[HISS] C3 Hf4 N1 (space group Pm-3m, no. 221): atomic volume = 12.2 Å3/atom